Crystal  Space group  Case  Method  Remark  Result
tetragonal (P42/nmc) Hf0.5Zr0.5O2 with Ca on 9.38% of the cation sites and compensating vacancies on 4.69% of the O sites  -  stress-free, one quasi-random Zr15Hf14Ca3O61 cell  HSE06 on r²SCAN+rVV10 geometries  the same calculation in r2SCAN+rVV10 missed its lab check; a more distorted form of the stress-free polar phase is lower; the tetragonal cell is distorted, and is tetragonal only on average; nearer to cubic than to tetragonal  energy referenced to the polar Pca21 structure -77.9 meV per formula unit
Sr-site-substituted SrZrO$_3$ in the perovskite structure (6 Ca per 8 f.u.)  -  one quasi-random supercell, stress: none, space group: P21/m, pseudocubic axes: a ≤ b ≤ c  LDA  the same calculation in r2SCAN+rVV10 missed its lab check  soft-mode frequency along the a axis 95 1/cm; frequency of the b-polarised soft phonon 106 1/cm; soft-mode frequency along the c axis 196 1/cm; proportion of the ionic dielectric response along a arising from the soft phonon 0.46; proportion of the ionic dielectric response along b arising from the soft phonon 0.17; soft-mode share of the c-axis lattice permittivity 0.22
rearranged form of bare β-Si3N4(0001), after replacing 2.7 N per nm² by 3 Cl each  -  reaction N(surface) + 3/2 Cl2(g) → 3 Cl(surface) + 1/2 N2(g), 1.50 nm² cell  rev-vdW-DF2//r²SCAN+rVV10  not checked against measurements; a rebuilt layer, which a real surface needn't reach; its edge-sharing tetrahedra may be unusually reactive  mean ΔE$_{rxn}$ from zero up to this coverage -6.62 eV
the gas-phase reaction SiH3(SiCl3) → SiH3 + SiCl3  -  -  a collision-limit estimate on ωB97M(2)//PBE0-D3(BJ)  not checked against measurements  upper-bound log10 k(p→∞) at 200 °C, with k in s⁻¹ -17.5; upper-bound log10 k(p→∞) at 300 °C, with k in s⁻¹ -11.3; upper-bound log10 k(p→∞) at 400 °C, with k in s⁻¹ -6.9
gaseous CoF4⁺  -  septet, cation of: cobalt tetrafluoride  B2GP-PLYP-D3(BJ)//ωB97X-D3(BJ)  the triplet is spin-contaminated, so the true gap may differ much; a ground state's spin is unsure  electronic energy of the triplet relative to the septet 0.30 eV
bare W(110)  -  O atom (bonded to C, and to W of the surface) of intact adsorbed CO, coverage 0.88 per nm²  RPBE ΔSCF on r²SCAN+rVV10 geometries  not checked against measurements  ΔE$_B$(O 1s) relative to C-bonded O in CO gas with the surface's pre-adsorption work function added -6.86 eV
bare Mo(110) versus 4H-SiC(0001), with one H on each top Si atom  -  initial uptake of MoO2Cl2 after the inhibitor (dimethylamino)trimethylsilane (100 Pa; a layer with a one-molecule gap in each cell wherever it stays), precursor at 10 Pa  transition-state theory on r²SCAN+rVV10 (no better than guessing on published processes)  this method missed its lab check on sticking probabilities; first steps on ideal surfaces, not a film's selectivity; this approach missed its lab check on selectivity; uptake on Mo(110) may be too high  log10 of the uptake rate on Mo(110) over that on H-terminated SiC (250 °C) 13.3
unimolecular gas-phase decomposition of NbO(NH$_2$)$_2$ to NbO(NH$_2$) + NH$_2$  -  -  r²SCAN-D4//ωB97X-D3(BJ)  not checked against measurements  BDE at 0 K 4.40 eV
bare NiSi(010), in the setting Pnma, whose b is the shortest axis  -  Cl atom (bonded to Sn) of intact adsorbed SnCl4, coverage 0.89 per nm²  PBEsol ΔSCF on r²SCAN+rVV10 geometries  its lab check passed, but had no case like this; the thin slab distorts; the surface is metastable, as it has a lower form; partly dissociated, with a bond stretched by over 18%; at best metastable, as a reacted form is lower; a charge-transfer final state, so the main line may lie higher  binding energy of the Cl 2p3/2 photoemission line (zero at the Fermi level, calibrated using one measured line) 198.36 eV
defect complex of an oxygen vacancy and an added hydrogen atom near the a-HfO$_2$/a-InGaZnO$_4$ heterointerface  -  5.7 Å from interface 1 on the amorphous HfO$_2$ side  r²SCAN  one site in one model; a lower structure may be missing; the passivant doesn't stay bonded at the defect; binding against interstitial H probably comes from the glass's unlike sites, not an attraction; includes a wider rearrangement of the stack; not checked against measurements  binding energy (positive if bound) relative to interstitial H 5.6 Å into the amorphous HfO$_2$, Fermi level at mid-gap of amorphous InGaZnO$_4$ 0.25 eV
Be (beryllium)  P6$_3$/mmc  shear displacement of 1/3[-12-10] across the (10-11) slip plane  LDA on r²SCAN geometries  not checked against measurements  unstable stacking-fault energy, also relaxed sideways 1739 mJ/m²
copper cluster (n = 3) on a bare AlN(10-10) substrate  -  most stable cluster geometry obtained, surface reaction not included  GGA-PBEsol  the same calculation in r2SCAN+rVV10 missed its lab check  binding energy per atom relative to isolated adatoms (positive = bound) 0.68 eV; E$_{detach}$ (one atom to an isolated adatom) 1.04 eV; formation energy per atom relative to the bulk metal 1.01 eV; cohesive energy per atom of the adsorbed cluster, including its bonding to the surface, vs. free atoms (positive = bound) 3.07 eV
Hf(NEtMe)4 adsorbed on TiN(111), with a full layer of NH in the places of the next N  -  adsorbed as the whole molecule, 0.68 per square nanometre  r²SCAN+rVV10  an idealized termination  adsorbate net charge from Bader analysis 0.00 e; work function change upon adsorption 0.03 eV
lanthanum and niobium co-doped Hf$_{0.5}$Zr$_{0.5}$O$_2$, antipolar orthorhombic phase (Pbca), at 12.5% and 12.5% of cation sites, respectively  -  unstressed, disorder represented by a single Hf$_{12}$Zr$_{12}$La$_4$Nb$_4$O$_{64}$ quasirandom cell  GGA-PBEsol  not checked against measurements  energy referenced to the polar Pca21 structure -2.1 meV per formula unit
amorphous Ga-Zn oxide (Ga:Zn = 1:1)  -  Ga atom (neighbours O at 1.81, 1.85, 1.93 and 1.97 Å; nearest metal Ga at 3.07 Å; 2.13 Å from the defect) at an O vacancy (charge +1; the missing O was bonded to 1 Ga and 3 Zn; nearest metals Zn at 1.9 Å, Zn at 2.0 Å, Zn at 2.1 Å, Ga at 2.1 Å and Ga at 3.2 Å)  r²SCAN  a learned potential made the glass; this form is never the stable one in HSE06  s-projected atomic spin population (PAW sphere) 0.003 electrons; p spin population ρ$_p$ inside the atom's PAW sphere 0.002 electrons; net spin of d character in the atom's projector augmented-wave sphere 0.002 electrons
otherwise H-covered Si(110)  -  reaction SiH3Cl(g) → SiH2Cl* + H* (dissociative adsorption) at two bonded surface atoms (bare Si and bare Si), 1.25 nm² cell  RPBE//r²SCAN+rVV10  not checked against measurements  pre-reaction adsorption energy, negative when bound 0.12 eV; reaction energy with the separated reactants as the zero of energy, to the product -1.63 eV
Hf(OiPr)4 adsorbed on amorphous SiO2 with 4.1 OH per nm²  -  adsorbed as the whole molecule, 0.34 per square nanometre  HSE06-D3//r²SCAN+rVV10  the same calculation in r2SCAN+rVV10 missed its lab check; one small patch, and a learned potential made the glass; counts from the monomer, though the vapour can be largely dimers; the surface is metastable, as it has a lower form; at best metastable, as a reacted form is lower in r2SCAN+rVV10  adsorption energy, negative when adsorption is favourable -1.63 eV
an intermediate of the gas-phase addition WO2Cl2 + NH3 → W(NH2O)(OH)Cl2  -  singlet, whose only reacting bonds are the old H-N and the new N-O  PBE0-D3(BJ)//ωB97X-D3(BJ)  not checked against measurements; strong spin-orbit coupling is left out  enthalpy minus the summed enthalpies of the isolated reactants, all at 298 K 368.6 kJ/mol
polar orthorhombic (Pca21) Hf0.5Zr0.5O2 with Ca on 6.25% of the cation sites and Nb on 12.5% of the cation sites  -  stress-free, one quasi-random Hf13Zr13Nb4Ca2O64 cell, uniform polarization reversal with oxygen crossing the cation planes, through Pbcm  r²SCAN+rVV10  -  mean anion travel with respect to the cation sublattice 0.696 Å; Z* of an anion averaged over its travel -2.03 e
SiHOC(CF$_3$)(CHC(CF$_3$)(O))* → hfac* + SiH* on Rh(211)  -  hfac: hexafluoroacetylacetonate  harmonic transition-state theory on r²SCAN+rVV10//rev-vdW-DF2  the same calculation in rev-vdW-DF2 missed its lab check on barriers; a lower path, on which other bonds change too, may exist; the saddle is mainly another motion than the bond's breaking; the slab's lower magnetic state isn't used  log10(k$_1$/s⁻¹), forward step, T = 200 °C 4.2; log10(k$_1$/s⁻¹), forward step, T = 300 °C 5.6; log10(k$_1$/s⁻¹), forward step, T = 400 °C 6.6; log₁₀(k_−1/s⁻¹), reverse step, per site with θ = 1 for each reacting adsorbate, T = 300 °C -0.4
gaseous Hf(NMe2)2(OiPr)  -  name: bis(dimethylamido)(isopropoxo)hafnium  ωB97M-V//ωB97X-D3(BJ)  -  ΔE$_{relax}$ (cation, neutral geometry → cation geometry) -0.27 eV; E(anion//anion) − E(anion//neutral) -0.06 eV
electron-induced dipolar dissociation of gaseous (MgF$_2$)2 to MgF$_2$⁺ + MgF$_2$⁻  -  -  ωB97M-V//ωB97X-D3(BJ)  not checked against measurements  thermochemical threshold at 0 K 14.54 eV
clean surface of InGaZnO$_4$ in the amorphous phase  -  surface Ga atom (bonded to 3 O, and to N of the adsorbate; 1.8 Å below the adsorbate-free surface's top heavy atom; one of 2 alike) beside the adsorbed product of the step Ta(NMe2)5 → Ta(NMe2)4* + NMe2*, surface concentration Γ = 0.86 nm⁻²  r²SCAN ΔSCF on r²SCAN+rVV10 geometries  its lab check passed, but had no case like this; one small patch, and a learned potential made the glass; the product may have lower forms  E$_B$(Ga 2p3/2) − E$_B$(substrate Ga 2p3/2) -0.19 eV; initial-state Ga 2p3/2 chemical shift referenced to the substrate signal -0.16 eV; Ga 2p3/2 XPS shift due to final-state effects, measured from the substrate's own peak -0.03 eV
gas-phase dissociative electron attachment e⁻ + Te(SiMe3)F → TeF + SiMe3⁻  -  -  B2GP-PLYP-D3(BJ)//ωB97X-D3(BJ)  not checked against measurements  thermochemical threshold at 0 K 2.07 eV